First-principles data

| Formula | Space group | Case | Method | Remark | Result |
|---|---|---|---|---|---|
| ZrPbTe | #129 | - | PET-OMAD-S (machine-learned potential) | - | C44 38.51 GPa; νH 0.283; isotropic aggregate VP 3.865 km s⁻¹; vt (polycrystal) 2.127 km s⁻¹; Debye temperature derived from elastic moduli 241.4 K |
| ZnLa3O | Pm-3m | - | HSE12s | - | bulk modulus B 64 GPa |
| Cd2PAt | I-42d | - | hybrid DFT (HSE06) | - | lattice parameter along the a axis 6.528 angstrom; unit-cell parameter c 12.62 angstrom; ρ 5.753 g/cm3; average nearest-neighbor distance ⟨dNN⟩ 2.663 angstrom; mean nearest-neighbour (NN) distance of phosphorus for a coordination number of 4 2.485 angstrom |
| AsP5 | #8 | - | optB88-vdW | - | E_form 0.03 eV/atom |
| IrAg5 | #65 | - | DFT-PBEsol | - | Debye temperature derived from elastic moduli 235.9 K |
| ZrTa2Rh9 | P-3m1 | - | hybrid DFT (HSE06) | - | lowest ω_opt(Γ) (< 0 if imaginary) 99.65 cm⁻¹ |
| CoNiB2 | #38 | - | DFT (r2SCAN) | - | cell volume per atom 7.8 Å^3/atom |
| NiAs-type BaO | #194 | +2.4% strain along [1-100], no Poisson relaxation | WC | - | energy difference ΔE with respect to the unstrained lattice 4.138 meV/atom; σ_uniaxial (tensile > 0) 2.665 GPa |
| Al2SbAs | #123 | - | RPA@r²SCAN | doubtful: the cell and its end members may not have kept one structure | excess enthalpy over a mechanical mixture of Fm-3m AlAs and Fm-3m AlSb 70.00 meV/atom |
| CsLiTeCl6 | #149 | - | hybrid DFT (HSE06) | - | computed direct band gap 3.954 eV |
| In3Al3N2As4 | #156 | - | hybrid DFT (HSE06) | - | E_form -0.26 eV/atom |
| Cd5Se3Te2 | #44 | lattice fixed to that of Hg5Se3Te2 | DFT-PBEsol | - | lowest ω_opt(Γ) (< 0 if imaginary) 31.05 cm⁻¹ |
| Ag2CuVTe4 | #111 | - | DFT (r2SCAN) | - | harmonic mean of the directional hole effective masses 0.598 m₀ |
| Hf4SiC2As | #187 | lattice fixed to that of Ti4SiC2As | rev-vdW-DF2 | - | DOS within ~0.2 eV of EF 0.306 states/eV per atom |
| Be2Hg2Zn3Te7 | R3m | - | r²SCAN+rVV10 | - | electron effective mass m* 0.10 m₀ |
| TiHfWC3 | Imm2 | - | DFT-PBEsol | - | DOS within ~0.2 eV of EF 0.299 states/eV per atom; Hill-averaged shear modulus GH 217.7 GPa; Hill Young's modulus EH 526.7 GPa; Drude plasma energy ħω_p averaged over directions 5.632 eV; (ρλ)_avg over directions 10.65 10⁻¹⁶ Ω m²; νH 0.210 |
| BeMg3S2Se2 | #160 | - | DFT (r2SCAN) | - | ε(0) 7.2 |
| Li2NbPO6 | #148 | - | SevenNet-0 (machine-learned potential) | without LO-TO splitting | highest-frequency Γ mode without LO–TO splitting 913 cm⁻¹ |
| Fr6Se2IBr | #187 | - | MS-PBEl | - | computed direct band gap 1.890 eV |
| LaCu4In2 | I4/mmm | on the lattice of LaPd4In2 | DFT (r2SCAN) | - | DOS within ~0.2 eV of EF 0.369 states/eV per atom |
| Y4Ge2N | #139 | - | hybrid DFT (HSE06) | - | computed band-gap energy 0.00 eV |
| SrAu5 | #191 | - | DFT (r2SCAN) | - | room-temperature resistivity 14.6 μΩ-cm |
| Ag3NiIn2 | #6 | - | HISS | doubtful: it relaxed to a cell whose proportions differ from the given one's by over 8% | computed band-gap energy 0.00 eV |
| Zr4Ta4AgAu3 | I4mm | - | rVV10 | doubtful: it includes the strain energy of another functional's geometry | excess enthalpy over a mechanical mixture of P4/nmm ZrTaAg and P4/nmm ZrTaAu -3.373 meV/atom |